DFT results

## monoclinic HfO2 (P21/c), S on O's site next to Zr on Hf's site, in its lowest form at each charge
DD-r2SCAN results
remark: the supercell may bias an open shell's anisotropy; not checked against measurements
∂E^f/∂ε$_{biax}$, (001) plane, tensile ε > 0, q = -1, E$_F$ = VBM: -333 meV/%
strain coefficient of the formation energy for uniaxial stress along [100], tension positive, charge state q = -1, E$_F$ = VBM: -73 meV/%

## beta-Ga$_2$O$_3$ (C2/m, monoclinic), Si$_{Ga}$–Fe$_{Ga}$ center, in its lowest form at each charge
DD-r2SCAN results
remark: the pair may not be bound; the supercell may bias an open shell's anisotropy; not checked against measurements
∂E^f/∂ε$_{biax}$, (001) plane, tensile ε > 0, q = +2, E$_F$ = VBM: 100 meV/%
strain coefficient of the formation energy for uniaxial stress along [100], tension positive, charge state q = +2, E$_F$ = VBM: 38 meV/%

## zircon-type ZrSiO$_4$, N$_{O}$–La$_{Zr}$ center, in its lowest form at each charge
hybrid DFT (HSE06) results
remark: the spin is unsure; the supercell may bias an open shell's anisotropy; not checked against measurements
slope of the defect formation energy versus biaxial strain in the (001) plane (tensile positive) for charge state 0: -378 meV/%
dE_f/dε for uniaxial stress ∥ [100] (ε > 0 in tension, q = 0, min. over orientations): -211 meV/%
dE_f/dε for uniaxial stress ∥ [100] (ε > 0 in tension, q = 0, max. over orientations): -150 meV/%

## alpha-Al2O3 (R-3c), Y on Al's site next to Y on Al's site, in its lowest form at each charge
DD-r2SCAN results
remark: the supercell may bias an open shell's anisotropy; not checked against measurements
∂E^f/∂ε$_{biax}$, (001) plane, tensile ε > 0, q = +1, E$_F$ = VBM: -839 meV/%
lowest slope of formation energy vs. tensile strain among defect orientations, uniaxial stress along [100], charge +1, Fermi level at the valence band maximum: -329 meV/%
max ∂E$_{form}$/∂ε for [100] uniaxial stress, tension positive, maximum taken over orientations, charge state q = +1, ε$_F$ = VBM: -275 meV/%

## HfSiO4 (I41/amd), N on O's site next to Si on Hf's site, in its lowest form at each charge
hybrid DFT (HSE06) results
remark: the supercell may bias an open shell's anisotropy; not checked against measurements
slope of the defect formation energy versus biaxial strain in the (001) plane (tensile positive) for charge state 0: 404 meV/%
dE_f/dε for uniaxial stress ∥ [100] (ε > 0 in tension, q = 0, min. over orientations): 170 meV/%
dE_f/dε for uniaxial stress ∥ [100] (ε > 0 in tension, q = 0, max. over orientations): 214 meV/%

## ordered Hf$_{0.5}$Zr$_{0.5}$O$_2$ (Pc, monoclinic), Ta$_{Hf}$–Sc$_{Hf}$ center, an ordered alloy, in its lowest form at each charge
DD-r2SCAN results
remark: the supercell may bias an open shell's anisotropy; not checked against measurements
∂E^f/∂ε$_{biax}$, (001) plane, tensile ε > 0, q = +1, E$_F$ = VBM: 72 meV/%
strain coefficient of the formation energy for uniaxial stress along [100], tension positive, charge state q = +1, E$_F$ = VBM: 8 meV/%

## bixbyite In2O3 (Ia-3), N on O's site next to Zn on In's site, in its lowest form at each charge
DFT (r2SCAN) results
remark: the supercell may bias an open shell's anisotropy; not checked against measurements
(dE_f/dε_∥)_min over orientations, (001) biaxial strain, tension positive, q = +3, E$_F$ = E$_{VBM}$: -158 meV/%
largest (most positive) strain derivative of the formation energy among defect orientations, (001) biaxial tension, charge state +3, Fermi level at the valence band maximum: -37 meV/%
lowest slope of formation energy vs. tensile strain among defect orientations, uniaxial stress along [110], charge +3, Fermi level at the valence band maximum: -72 meV/%
max ∂E$_{form}$/∂ε for [110] uniaxial stress, tension positive, maximum taken over orientations, charge state q = +3, ε$_F$ = VBM: 12 meV/%

## rocksalt MgO, Ti$_{Mg}$–F$_{O}$ center, in its lowest form at each charge
DD-r2SCAN results
remark: the supercell may bias an open shell's anisotropy; not checked against measurements
∂E^f/∂ε$_{biax}$, (001) plane, tensile ε > 0, q = +1, E$_F$ = VBM: -88 meV/%
strain coefficient of the formation energy for uniaxial stress along [110], tension positive, charge state q = +1, E$_F$ = VBM: -41 meV/%